* Sr6InCr(BO3)6 (space group #148): r2SCAN+U and HSE06 ion-clamped dielectric constant 3.07, ionic permittivity 6.56, optical refractive index 1.75, linear birefringence 0.039, sub-bandgap reflectance 0.075, electronic polarizability 37.5 Å³ per formula unit
* BaDy2CoO5 (space group #71): r2SCAN+U and HSE06 (remark: has imaginary modes) ion-clamped dielectric constant 4.14, optical refractive index 2.03, linear birefringence 0.021, sub-bandgap reflectance 0.116, electronic polarizability 15.1 Å³ per formula unit, maximum polar-mode LO frequency ωLO 829 cm-1
* Cu2S (space group #96): r²SCAN ion-clamped dielectric constant 11.7, ionic permittivity 2.62, optical refractive index 3.42, linear birefringence 0.120, sub-bandgap reflectance 0.299, electronic polarizability 8.14 Å³ per formula unit
* nadorite (PbSbO2Cl): r²SCAN ion-clamped dielectric constant 5.18, ionic permittivity 21.9, optical refractive index 2.28, linear birefringence 0.107, sub-bandgap reflectance 0.152, electronic polarizability 13.2 Å³ per formula unit [experiment: refractive index 2.35 (nadorite, single crystal, at 671 nm, lithium light)]
* Ba3Pb2(BO3)3Cl (space group #20): HSE06 ion-clamped dielectric constant 3.43, optical refractive index 1.85, linear birefringence 0.018, sub-bandgap reflectance 0.089, electronic polarizability 32.1 Å³ per formula unit
* M-Nb2O5: HSE06 ion-clamped dielectric constant 4.45, optical refractive index 2.11, linear birefringence 0.088, sub-bandgap reflectance 0.127, electronic polarizability 12.7 Å³ per formula unit [experiment: Nb2O5 (B, C2/c): refractive index 2.64 (at 632.8 nm)]
* Sr3Mn2O6 (space group R-3c): HSE06 ion-clamped dielectric constant 4.20, optical refractive index 2.05, linear birefringence 0.152, sub-bandgap reflectance 0.118, electronic polarizability 18.0 Å³ per formula unit
* Mg2AsN3 (space group Cmc21): HSE06 ion-clamped dielectric constant 4.25, optical refractive index 2.06, linear birefringence 0.062, sub-bandgap reflectance 0.120, electronic polarizability 8.92 Å³ per formula unit
* LiPF6 (space group #148): HSE06 ion-clamped dielectric constant 1.86, optical refractive index 1.36, linear birefringence 0.000, sub-bandgap reflectance 0.024, electronic polarizability 4.55 Å³ per formula unit
* 3R-AgRhO2: r²SCAN ion-clamped dielectric constant 10.3, ionic permittivity 1.88, optical refractive index 3.21, linear birefringence 0.044, sub-bandgap reflectance 0.275, electronic polarizability 9.20 Å³ per formula unit
* Pb2NdAl3O8 (space group Pn-3m): HSE06 ion-clamped dielectric constant 3.46, optical refractive index 1.86, linear birefringence 0.000, sub-bandgap reflectance 0.091, electronic polarizability 23.4 Å³ per formula unit
* Sr2SnS4 (space group #40): r2SCAN and r2SCAN+rVV10 ion-clamped dielectric constant 4.82, ionic permittivity 5.88, optical refractive index 2.19, linear birefringence 0.077, sub-bandgap reflectance 0.140, electronic polarizability 25.0 Å³ per formula unit
* Sr2TiSnO6 (space group #12): r²SCAN ion-clamped dielectric constant 4.54, ionic permittivity 24.6, optical refractive index 2.13, linear birefringence 0.012, sub-bandgap reflectance 0.130, electronic polarizability 16.3 Å³ per formula unit
* Co3(AsO4)2 (space group #14): r2SCAN+U and HSE06 ion-clamped dielectric constant 3.49, ionic permittivity 5.91, optical refractive index 1.87, linear birefringence 0.027, sub-bandgap reflectance 0.092, electronic polarizability 16.7 Å³ per formula unit
* HfSnSi2O7 (space group #5): r²SCAN ion-clamped dielectric constant 3.82, ionic permittivity 27.4, optical refractive index 1.95, linear birefringence 0.114, sub-bandgap reflectance 0.104, electronic polarizability 16.1 Å³ per formula unit
* CdPtF6 (space group #148): HSE06 ion-clamped dielectric constant 2.64, optical refractive index 1.63, linear birefringence 0.035, sub-bandgap reflectance 0.057, electronic polarizability 9.32 Å³ per formula unit
* AlAsO4 (space group P3121): r²SCAN ion-clamped dielectric constant 2.56, ionic permittivity 2.37, optical refractive index 1.60, linear birefringence 0.014, sub-bandgap reflectance 0.053, electronic polarizability 6.75 Å³ per formula unit [experiment: refractive index 1.596 (trigonal, at 589.6 nm)]
* BaMnTeO6 (space group #149): HSE06 ion-clamped dielectric constant 3.81, optical refractive index 1.95, linear birefringence 0.290, sub-bandgap reflectance 0.104, electronic polarizability 15.2 Å³ per formula unit
* Fe5Si3O12 (space group #9): r2SCAN+U and HSE06 ion-clamped dielectric constant 3.88, ionic permittivity 14.4, optical refractive index 1.97, linear birefringence 0.005, sub-bandgap reflectance 0.107, electronic polarizability 23.7 Å³ per formula unit
* C6H15BrN3NaO3 (space group P31c): HSE06 ion-clamped dielectric constant 2.62, optical refractive index 1.62, linear birefringence 0.030, sub-bandgap reflectance 0.056, electronic polarizability 20.2 Å³ per formula unit
* BaMoO3(SeO3) (space group #14): HSE06 ion-clamped dielectric constant 3.57, optical refractive index 1.89, linear birefringence 0.151, sub-bandgap reflectance 0.095, electronic polarizability 14.8 Å³ per formula unit
* PbZr3O4F6 (space group #225): r²SCAN ion-clamped dielectric constant 3.99, ionic permittivity 19.0, optical refractive index 2.00, linear birefringence 0.000, sub-bandgap reflectance 0.111, electronic polarizability 19.5 Å³ per formula unit
* LiTaO3 (space group R-3c): r²SCAN (remark: has imaginary modes) ion-clamped dielectric constant 4.90, optical refractive index 2.21, linear birefringence 0.087, sub-bandgap reflectance 0.142, electronic polarizability 7.15 Å³ per formula unit, maximum polar-mode LO frequency ωLO 840 cm-1 [experiment: LiTaO3 (R3c): electronic permittivity 4.497 (single crystal, in the basal plane, 300 K, polarized infrared reflectivity), refractive index 2.18 (single crystal, at 633 nm, listed as n0), size of the birefringence 0.006 (single crystal, at 589 nm)]
* LiNO3·3H2O (space group #63): r2SCAN and r2SCAN+rVV10 (remark: has imaginary modes) ion-clamped dielectric constant 2.19, optical refractive index 1.48, linear birefringence 0.157, sub-bandgap reflectance 0.037, electronic polarizability 8.20 Å³ per formula unit, maximum polar-mode LO frequency ωLO 3719 cm-1 [experiment: refractive index 1.523 (single crystal, at 589 nm, greatest principal value)]
* Gd3Lu5O12 (space group P1): r2SCAN and HSE06 ion-clamped dielectric constant 3.68, ionic permittivity 9.46, optical refractive index 1.92, linear birefringence 0.001, sub-bandgap reflectance 0.099, electronic polarizability 32.8 Å³ per formula unit
* Ba2SrMoO6 (space group #87): r²SCAN (remark: has imaginary modes) ion-clamped dielectric constant 4.37, ionic permittivity 26.4, optical refractive index 2.09, linear birefringence 0.019, sub-bandgap reflectance 0.124, electronic polarizability 19.9 Å³ per formula unit
* C8H8Br2CoN2S2 (space group C2/c): r2SCAN+rVV10 and HSE06 ion-clamped dielectric constant 3.63, ionic permittivity 1.19, optical refractive index 1.90, linear birefringence 0.478, sub-bandgap reflectance 0.097, electronic polarizability 33.0 Å³ per formula unit
* Ba6Y2Fe4O15 (space group #13): HSE06 ion-clamped dielectric constant 3.88, optical refractive index 1.97, linear birefringence 0.038, sub-bandgap reflectance 0.106, electronic polarizability 52.0 Å³ per formula unit
* Rb2KNiF6 (space group #139): HSE06 ion-clamped dielectric constant 2.21, optical refractive index 1.49, linear birefringence 0.021, sub-bandgap reflectance 0.038, electronic polarizability 11.4 Å³ per formula unit
* Ba4FeTi2O10 (space group #64): r2SCAN+U and HSE06 ion-clamped dielectric constant 4.35, ionic permittivity 21.2, optical refractive index 2.09, linear birefringence 0.074, sub-bandgap reflectance 0.124, electronic polarizability 31.3 Å³ per formula unit
* Mn(IO3)2 (space group P21): r2SCAN and HSE06 ion-clamped dielectric constant 3.69, ionic permittivity 3.97, optical refractive index 1.92, linear birefringence 0.197, sub-bandgap reflectance 0.100, electronic polarizability 15.7 Å³ per formula unit
* Be2SiO4 (space group R-3): HSE06 ion-clamped dielectric constant 2.71, optical refractive index 1.65, linear birefringence 0.015, sub-bandgap reflectance 0.060, electronic polarizability 5.34 Å³ per formula unit [experiment: refractive index 1.654 (phenacite, at 589 nm, single listed index), size of the birefringence 0.016 (phenakite, single crystal, at 589 nm)]